Calculated properties

When tetragonal SnGa4Ba4Se12 in P-421c, #114 is calculated with r²SCAN+rVV10, the vib. free energy (50 K) is 24 meV atom⁻¹, the vib. free energy (100 K) is 17 meV atom⁻¹, the vib. free energy (200 K) is -8 meV atom⁻¹, the vib. free energy (298 K) is -45 meV atom⁻¹, the vib. free energy (600 K) is -202 meV atom⁻¹ and the vib. free energy (1000 K) is -470 meV atom⁻¹.

When cubic Ga6Ba4O12S in I-43m, #217 is calculated with r²SCAN, the vib. free energy (50 K) is 58 meV atom⁻¹, the vib. free energy (100 K) is 55 meV atom⁻¹, the vib. free energy (200 K) is 40 meV atom⁻¹, the vib. free energy (298 K) is 18 meV atom⁻¹, the vib. free energy (600 K) is -89 meV atom⁻¹ and the vib. free energy (1000 K) is -287 meV atom⁻¹.

We ran r²SCAN on trigonal IrPtCaO6 in P-31c, #163 and found that its vib. free energy (50 K) is 70 meV atom⁻¹, its vib. free energy (100 K) is 68 meV atom⁻¹, its vib. free energy (200 K) is 59 meV atom⁻¹, its vib. free energy (298 K) is 44 meV atom⁻¹, its vib. free energy (600 K) is -40 meV atom⁻¹ and its vib. free energy (1000 K) is -206 meV atom⁻¹.

When rhombohedral Ta4K2O11 in R-3c, #167 is calculated with r²SCAN, the vib. free energy (50 K) is 66 meV atom⁻¹, the vib. free energy (100 K) is 64 meV atom⁻¹, the vib. free energy (200 K) is 55 meV atom⁻¹, the vib. free energy (298 K) is 38 meV atom⁻¹, the vib. free energy (600 K) is -51 meV atom⁻¹ and the vib. free energy (1000 K) is -224 meV atom⁻¹.

When orthorhombic MnMg2LaN4 in Pmn21, #31 is calculated with r²SCAN, the vib. free energy (50 K) is 69 meV atom⁻¹, the vib. free energy (100 K) is 68 meV atom⁻¹, the vib. free energy (200 K) is 59 meV atom⁻¹, the vib. free energy (298 K) is 44 meV atom⁻¹, the vib. free energy (600 K) is -40 meV atom⁻¹ and the vib. free energy (1000 K) is -205 meV atom⁻¹.

We ran r²SCAN on monoclinic Ni4ZrHf2As4 in Pm, #6 and found that its vib. free energy (50 K) is 32 meV atom⁻¹, its vib. free energy (100 K) is 28 meV atom⁻¹, its vib. free energy (200 K) is 11 meV atom⁻¹, its vib. free energy (298 K) is -18 meV atom⁻¹, its vib. free energy (600 K) is -148 meV atom⁻¹ and its vib. free energy (1000 K) is -380 meV atom⁻¹.

When trigonal Bi2Pb2Te5 in P-3m1, #164 is calculated with r²SCAN+rVV10, the vib. free energy (50 K) is 12 meV atom⁻¹, the vib. free energy (100 K) is 2 meV atom⁻¹, the vib. free energy (200 K) is -34 meV atom⁻¹, the vib. free energy (298 K) is -83 meV atom⁻¹, the vib. free energy (600 K) is -276 meV atom⁻¹ and the vib. free energy (1000 K) is -592 meV atom⁻¹.

We ran r²SCAN on LaYRu4P4 in P4/mmm and found that its vib. free energy (50 K) is 42 meV atom⁻¹, its vib. free energy (100 K) is 40 meV atom⁻¹, its vib. free energy (200 K) is 25 meV atom⁻¹, its vib. free energy (298 K) is 1 meV atom⁻¹, its vib. free energy (600 K) is -113 meV atom⁻¹ and its vib. free energy (1000 K) is -322 meV atom⁻¹.

When orthorhombic Hg2MgTe3 in Cmc21, #36 is calculated with r²SCAN+rVV10, the vib. free energy (50 K) is 17 meV atom⁻¹, the vib. free energy (100 K) is 7 meV atom⁻¹, the vib. free energy (200 K) is -27 meV atom⁻¹, the vib. free energy (298 K) is -72 meV atom⁻¹, the vib. free energy (600 K) is -255 meV atom⁻¹ and the vib. free energy (1000 K) is -558 meV atom⁻¹.

We ran r²SCAN on Sc4SbN3 in P63/mmc and found that its vib. free energy (50 K) is 59 meV atom⁻¹, its vib. free energy (100 K) is 58 meV atom⁻¹, its vib. free energy (200 K) is 49 meV atom⁻¹, its vib. free energy (298 K) is 33 meV atom⁻¹, its vib. free energy (600 K) is -55 meV atom⁻¹ and its vib. free energy (1000 K) is -229 meV atom⁻¹.

When perovskite CaCsH3 is calculated with r²SCAN, the vib. free energy (50 K) is 89 meV atom⁻¹, the vib. free energy (100 K) is 86 meV atom⁻¹, the vib. free energy (200 K) is 73 meV atom⁻¹, the vib. free energy (298 K) is 55 meV atom⁻¹, the vib. free energy (600 K) is -33 meV atom⁻¹ and the vib. free energy (1000 K) is -201 meV atom⁻¹.

When tetragonal Sc2Ba2O5 in P4/mmm, #123 is calculated with r²SCAN, the vib. free energy (50 K) is 52 meV atom⁻¹, the vib. free energy (100 K) is 49 meV atom⁻¹, the vib. free energy (200 K) is 36 meV atom⁻¹, the vib. free energy (298 K) is 14 meV atom⁻¹, the vib. free energy (600 K) is -91 meV atom⁻¹ and the vib. free energy (1000 K) is -288 meV atom⁻¹.

We ran r²SCAN on cubic Bi6Sr4O19 in I23, #197 and found that its vib. free energy (50 K) is 56 meV atom⁻¹, its vib. free energy (100 K) is 54 meV atom⁻¹, its vib. free energy (200 K) is 41 meV atom⁻¹, its vib. free energy (298 K) is 20 meV atom⁻¹, its vib. free energy (600 K) is -82 meV atom⁻¹ and its vib. free energy (1000 K) is -274 meV atom⁻¹.

When Ba2SnTe3 in P-3m1 is calculated with r²SCAN+rVV10, the vib. free energy (50 K) is 12 meV atom⁻¹, the vib. free energy (100 K) is 2 meV atom⁻¹, the vib. free energy (200 K) is -33 meV atom⁻¹, the vib. free energy (298 K) is -81 meV atom⁻¹, the vib. free energy (600 K) is -273 meV atom⁻¹ and the vib. free energy (1000 K) is -587 meV atom⁻¹.

We ran r²SCAN+rVV10 on tetragonal AlMnAg2Se4 in I-4, #82 and found that its vib. free energy (50 K) is 26 meV atom⁻¹, its vib. free energy (100 K) is 20 meV atom⁻¹, its vib. free energy (200 K) is -6 meV atom⁻¹, its vib. free energy (298 K) is -43 meV atom⁻¹, its vib. free energy (600 K) is -198 meV atom⁻¹ and its vib. free energy (1000 K) is -463 meV atom⁻¹.

When orthorhombic FeCs2O4 in Pnma, #62 is calculated with r²SCAN+U, the vib. free energy (50 K) is 52 meV atom⁻¹, the vib. free energy (100 K) is 47 meV atom⁻¹, the vib. free energy (200 K) is 26 meV atom⁻¹, the vib. free energy (298 K) is -4 meV atom⁻¹, the vib. free energy (600 K) is -134 meV atom⁻¹ and the vib. free energy (1000 K) is -362 meV atom⁻¹.

When tetragonal AlN in P42/mnm, #136 is calculated with r²SCAN, the vib. free energy (50 K) is 99 meV atom⁻¹, the vib. free energy (100 K) is 98 meV atom⁻¹, the vib. free energy (200 K) is 95 meV atom⁻¹, the vib. free energy (298 K) is 87 meV atom⁻¹, the vib. free energy (600 K) is 34 meV atom⁻¹ and the vib. free energy (1000 K) is -88 meV atom⁻¹.

We ran r²SCAN on orthorhombic MgY2BaO5 in Immm, #71 and found that its vib. free energy (50 K) is 56 meV atom⁻¹, its vib. free energy (100 K) is 54 meV atom⁻¹, its vib. free energy (200 K) is 43 meV atom⁻¹, its vib. free energy (298 K) is 24 meV atom⁻¹, its vib. free energy (600 K) is -73 meV atom⁻¹ and its vib. free energy (1000 K) is -259 meV atom⁻¹.

When monoclinic GeSi2Se6 in C2/c, #15 is calculated with r²SCAN+rVV10, the vib. free energy (50 K) is 35 meV atom⁻¹, the vib. free energy (100 K) is 30 meV atom⁻¹, the vib. free energy (200 K) is 9 meV atom⁻¹, the vib. free energy (298 K) is -22 meV atom⁻¹, the vib. free energy (600 K) is -159 meV atom⁻¹ and the vib. free energy (1000 K) is -398 meV atom⁻¹.

We ran r²SCAN on BaAl4O7 in Pnma and found that its vib. free energy (50 K) is 84 meV atom⁻¹, its vib. free energy (100 K) is 82 meV atom⁻¹, its vib. free energy (200 K) is 73 meV atom⁻¹, its vib. free energy (298 K) is 58 meV atom⁻¹, its vib. free energy (600 K) is -21 meV atom⁻¹ and its vib. free energy (1000 K) is -178 meV atom⁻¹.

We ran r²SCAN on KInP2O7 in P21/c and found that its vib. free energy (50 K) is 87 meV atom⁻¹, its vib. free energy (100 K) is 85 meV atom⁻¹, its vib. free energy (200 K) is 75 meV atom⁻¹, its vib. free energy (298 K) is 58 meV atom⁻¹, its vib. free energy (600 K) is -25 meV atom⁻¹ and its vib. free energy (1000 K) is -187 meV atom⁻¹.

When orthorhombic NbOF3 in Cmcm, #63 is calculated with r²SCAN+rVV10, the vib. free energy (50 K) is 60 meV atom⁻¹, the vib. free energy (100 K) is 58 meV atom⁻¹, the vib. free energy (200 K) is 46 meV atom⁻¹, the vib. free energy (298 K) is 26 meV atom⁻¹, the vib. free energy (600 K) is -72 meV atom⁻¹ and the vib. free energy (1000 K) is -258 meV atom⁻¹.

We ran r²SCAN+rVV10 on Ca4Sb2Te in I-42d and found that its vib. free energy (50 K) is 24 meV atom⁻¹, its vib. free energy (100 K) is 19 meV atom⁻¹, its vib. free energy (200 K) is -5 meV atom⁻¹, its vib. free energy (298 K) is -40 meV atom⁻¹, its vib. free energy (600 K) is -191 meV atom⁻¹ and its vib. free energy (1000 K) is -452 meV atom⁻¹.

We ran r²SCAN+rVV10 on monoclinic CuLaTe2 in P2/m, #10 and found that its vib. free energy (50 K) is 18 meV atom⁻¹, its vib. free energy (100 K) is 12 meV atom⁻¹, its vib. free energy (200 K) is -17 meV atom⁻¹, its vib. free energy (298 K) is -57 meV atom⁻¹, its vib. free energy (600 K) is -225 meV atom⁻¹ and its vib. free energy (1000 K) is -507 meV atom⁻¹.

When rhombohedral InLaPO in R-3m, #166 is calculated with r²SCAN, the vib. free energy (50 K) is 39 meV atom⁻¹, the vib. free energy (100 K) is 36 meV atom⁻¹, the vib. free energy (200 K) is 19 meV atom⁻¹, the vib. free energy (298 K) is -7 meV atom⁻¹, the vib. free energy (600 K) is -129 meV atom⁻¹ and the vib. free energy (1000 K) is -350 meV atom⁻¹.

When monoclinic ZnMg2Te3 in Cc, #9 is calculated with r²SCAN+rVV10, the vib. free energy (50 K) is 27 meV atom⁻¹, the vib. free energy (100 K) is 21 meV atom⁻¹, the vib. free energy (200 K) is -4 meV atom⁻¹, the vib. free energy (298 K) is -39 meV atom⁻¹, the vib. free energy (600 K) is -190 meV atom⁻¹ and the vib. free energy (1000 K) is -450 meV atom⁻¹.

We ran r²SCAN+U on delafossite PtCoO2 and found that its vib. free energy (50 K) is 80 meV atom⁻¹, its vib. free energy (100 K) is 79 meV atom⁻¹, its vib. free energy (200 K) is 71 meV atom⁻¹, its vib. free energy (298 K) is 57 meV atom⁻¹, its vib. free energy (600 K) is -17 meV atom⁻¹ and its vib. free energy (1000 K) is -170 meV atom⁻¹.

When rhombohedral RhFe3Zn2O8 in R-3m, #166 is calculated with r²SCAN+U, the vib. free energy (50 K) is 67 meV atom⁻¹, the vib. free energy (100 K) is 65 meV atom⁻¹, the vib. free energy (200 K) is 58 meV atom⁻¹, the vib. free energy (298 K) is 43 meV atom⁻¹, the vib. free energy (600 K) is -39 meV atom⁻¹ and the vib. free energy (1000 K) is -204 meV atom⁻¹.

We ran r²SCAN on KBa3NbO6 in R-3c and found that its vib. free energy (50 K) is 47 meV atom⁻¹, its vib. free energy (100 K) is 44 meV atom⁻¹, its vib. free energy (200 K) is 29 meV atom⁻¹, its vib. free energy (298 K) is 5 meV atom⁻¹, its vib. free energy (600 K) is -107 meV atom⁻¹ and its vib. free energy (1000 K) is -314 meV atom⁻¹.

We ran r²SCAN on trigonal ZnS in P3m1, #156 and found that its vib. free energy (50 K) is 39 meV atom⁻¹, its vib. free energy (100 K) is 36 meV atom⁻¹, its vib. free energy (200 K) is 21 meV atom⁻¹, its vib. free energy (298 K) is -5 meV atom⁻¹, its vib. free energy (600 K) is -125 meV atom⁻¹ and its vib. free energy (1000 K) is -342 meV atom⁻¹.

We ran r²SCAN+rVV10 on tetragonal AlIn4AgSe8 in P-42m, #111 and found that its vib. free energy (50 K) is 25 meV atom⁻¹, its vib. free energy (100 K) is 19 meV atom⁻¹, its vib. free energy (200 K) is -6 meV atom⁻¹, its vib. free energy (298 K) is -42 meV atom⁻¹, its vib. free energy (600 K) is -197 meV atom⁻¹ and its vib. free energy (1000 K) is -461 meV atom⁻¹.

We ran r²SCAN on hexagonal ZnPdPr in P-62m, #189 and found that its vib. free energy (50 K) is 18 meV atom⁻¹, its vib. free energy (100 K) is 11 meV atom⁻¹, its vib. free energy (200 K) is -18 meV atom⁻¹, its vib. free energy (298 K) is -58 meV atom⁻¹, its vib. free energy (600 K) is -227 meV atom⁻¹ and its vib. free energy (1000 K) is -511 meV atom⁻¹.